| Formula | Symmetry | Theory | Remark | Result | expt. |
|---|---|---|---|---|---|
| orthorhombic Ni2 Pd2 Pt1 | Immm | r²SCAN | - | Drude plasma frequency 5.47 eV; √⟨v_F²⟩ 3.77 ×10⁵ m/s; bulk resistivity × electron mean free path 8.25 ×10⁻¹⁶ Ω m²; lowest Drude plasma frequency 4.56 eV; ωp,max 6.32 eV; resistivity scaling figure of merit ρλ for the best axis 6.47 ×10⁻¹⁶ Ω m² | - |
| YNiRu2B | P4/mmm | r²SCAN | - | mean Bader effective charge QB of Y 1.66 e; mean Bader effective charge QB of Ni -0.22 e; mean Bader effective charge QB of Ru -0.52 e; mean Bader effective charge QB of B -0.40 e | - |
| tetragonal Ag1 Sn4 Sr2 Zn3 | P4̄m2 | r²SCAN | - | bulk modulus B 54 GPa | - |
| tetragonal Al6 Co1 La1 | P4/mmm | r²SCAN | - | imaginary dielectric function ε2 (interband only) at 0.5 eV 71; imaginary dielectric function ε2 (interband only) at 0.75 eV 40; imaginary dielectric function ε2 (interband only) at 1 eV 25; imaginary dielectric function ε2 (interband only) at 1.25 eV 21; imaginary dielectric function ε2 (interband only) at 1.5 eV 22; imaginary dielectric function ε2 (interband only) at 2 eV 24 | - |
| tetragonal Ge4 Mn1 Rh3 Y2 | P4̄m2 | r²SCAN | - | shortest Rh–Ge bond length 2.42 angstrom; shortest Mn–Ge bond length 2.53 angstrom; shortest Y–Ge bond length 3.16 angstrom | - |
| Ca5InSn4 | P4/mmm | r²SCAN | - | shortest Ca–Sn bond length 3.34 angstrom; shortest Ca–In bond length 3.40 angstrom | - |
| monoclinic I12 Mg5 V1 | C2/m | r2SCAN+U+rVV10 | - | E_hull 0.0 meV per atom; mass density 4.60 g/cm^3; ΔHf (incl. SOC) -1.130 eV/atom | - |
| MgTiZnGa | Pmmm | r²SCAN | - | logarithmic derivative of the magnetic moment with respect to volume 2.71; modulus of hydrostatic compression 90.0 GPa | - |
| monoclinic Ag1 Cl6 Hf1 | C2/m | r2SCAN+rVV10 shifted to the HSE06 gap | - | n(589 nm) at 50° from c 1.78; refractive index at 589 nm for light polarized at 6° to b 2.03; refractive index at 589 nm in a direction 29° from the a axis 2.47 | - |
| monoclinic Na4 P2 S6 | C2/m | r2SCAN shifted to the HSE06 gap | - | refractive index n for 589 nm light polarised normal to (001) 2.00; real part of the refractive index for E ∥ a at 589 nm 2.11; index of refraction for b-polarized light (589 nm) 2.15 | - |
| tetragonal Pt | I4/mmm | r²SCAN | - | calculated band-gap energy (incl. SOC) 0.00 eV | Pt (phase not stated): band gap 0 eV (a metal, no gap) |
| trigonal Ca2 Cs3 F9 Rb1 | P3̄m1 | r²SCAN | - | Ca 3d contribution to N(EF) in states per eV per Ca atom 0.020; F 2p contribution to N(EF) in states per eV per F atom 1.51 | - |
| orthorhombic Hf1 Rh1 Si1 | Pnma | r²SCAN | - | atomic volume 15.6 A^3/atom | - |
| orthorhombic As2 Ca2 Ge1 | Cmc2₁ | r²SCAN | - | electron band mass 0.34 m_e | - |
| trigonal Cl6 I1 Nb3 Te1 | P3m1 | r2SCAN+rVV10 | - | bulk-to-shear modulus ratio 1.73; vl 3.15 km s⁻¹; shear sound velocity 1.80 km s⁻¹; average speed of sound 2.00 km s⁻¹; ΘD 201 K; theoretical minimum κL 0.43 W/m·K | - |
| tetragonal Au1 Cr3 Pd12 | P4/mmm | r²SCAN | - | Cr 3d contribution to N(EF) in states per eV per Cr atom 1.73; Pd 4d contribution to N(EF) in states per eV per Pd atom 1.24; Au 5d contribution to N(EF) in states per eV per Au atom 0.33 | - |
| tetragonal B1 F5 Li2 | I4₁/amd | r²SCAN | - | electron mass m* in the basal (ab) plane 0.71 m_e; electron effective mass me* along the c direction 0.74 m_e | - |
| K2Pb2Se2S | C2/m | r2SCAN+rVV10 | - | E_hull 113 meV per atom; E_coh 3.24 eV/atom; mass density 4.93 g/cm^3; ΔHf (incl. SOC) -0.828 eV/atom | - |
| tetragonal Ba2 Cu3 O6 Sc1 | P4/mmm | r2SCAN+U | - | 5p orbital population per Ba atom (occupied states) 5.9; occupied Ba 5p band centre relative to the VBM -11.44 eV; 3d orbital population per Cu atom (occupied states) 9.3; occupied Cu 3d band centre relative to the VBM -3.47 eV; 3d orbital population per Sc atom (occupied states) 1.1; occupied Sc 3d band centre relative to the VBM -3.48 eV | - |
| orthorhombic Cu1 Pr1 Sn2 | Cmcm | r²SCAN | - | spectral width of the indefinite-permittivity range 0.00 eV; ⟨ε2^inter⟩ (800–2500 nm) 43 | - |
| monoclinic Fe2 O4 V1 | C2/m | r2SCAN+U | - | atomic volume 10.8 A^3/atom | - |
| orthorhombic In1 La6 Mg5 | Cmmm | r²SCAN | - | abs. cross section per particle volume (small sphere in water, 400–700 nm) 18 μm²/μm³; abs. cross section per particle volume (small sphere in water, 700–1350 nm) 4.5 μm²/μm³ | - |
| trigonal Cl6 Cr1 Na1 Pb1 | P3̄1c | HSE | - | calculated smallest direct gap 3.25 eV; calculated band-gap energy (incl. SOC) 3.22 eV | - |
| LaRhPdIn | P-3m1 | r²SCAN | - | La 5d contribution to N(EF) in states per eV per La atom 0.71; La 4f contribution to N(EF) in states per eV per La atom 0.055; Rh 4d contribution to N(EF) in states per eV per Rh atom 0.38; Pd 4d contribution to N(EF) in states per eV per Pd atom 0.16; In 5s contribution to N(EF) in states per eV per In atom 0.044; In 5p contribution to N(EF) in states per eV per In atom 0.49 | - |
| Sc2RhGa3 | P63/mmc | r²SCAN | - | unscreened Drude plasma frequency ħω_p 2.00 eV; minimum unscreened plasma energy over polarizations 1.55 eV; energy of the lowest plasmon mode 16.23 eV; αs (opaque sample) 46 %; T_lum (film thickness 10 nm) 23 %; spectral width of the indefinite-permittivity range 0.00 eV | - |
| NdOs2B2 | Fddd | r²SCAN | metallic, and in good metals electrons carry most of the heat | bulk-to-shear modulus ratio 3.13; vl 4.94 km s⁻¹; shear sound velocity 2.34 km s⁻¹; average speed of sound 2.63 km s⁻¹; ΘD 317 K; theoretical minimum κL 0.88 W/m·K | - |
| tetragonal As4 In1 Si1 Zn2 | I4̄2m | r²SCAN | metallic, and in good metals electrons carry most of the heat | bulk-to-shear modulus ratio 2.90; vl 4.39 km s⁻¹; shear sound velocity 2.13 km s⁻¹; average speed of sound 2.40 km s⁻¹; ΘD 250 K; theoretical minimum κL 0.59 W/m·K | - |
| trigonal Cl9 Cs3 Mn2 Pb1 | P3̄m1 | r2SCAN+U+rVV10 | - | formation energy -1.90 eV/atom | - |
| triclinic C₁₂H₁₆N₆O₂₀Zn | P1̄ | r2SCAN+rVV10 | - | 3d orbital population per Zn atom (occupied states) 10; occupied Zn 3d band centre relative to the VBM -3.74 eV; 2p orbital population per C atom (occupied states) 2.4; occupied C 2p band centre relative to the VBM -5.14 eV; 2p orbital population per O atom (occupied states) 4.6; occupied O 2p band centre relative to the VBM -3.82 eV | - |
| monoclinic F4 K1 Li1 Pb1 | P2₁/m | r²SCAN | - | hole effective mass along [010] 5.0 m_e; mh* (5° from a*) 9.0 m_e; hole effective mass mh* at 5° from [001] 33 m_e | - |
| Ag3CrTi3S8 | R-3m | r²SCAN | - | 4d orbital population per Ag atom (occupied states) 9.9; normalized first moment of the occupied Ag 4d projected density of states about EF -4.06 eV; 3d orbital population per Cr atom (occupied states) 4.7; normalized first moment of the occupied Cr 3d projected density of states about EF -3.13 eV; 3d orbital population per Ti atom (occupied states) 2.6; normalized first moment of the occupied Ti 3d projected density of states about EF -3.35 eV | - |
| Hf3TiRu4 | Pmmm | r²SCAN | - | lightness (L*) 78; colour parameter a* 1; b* (CIELAB color) 2; CIE 1976 a,b chroma 2 | - |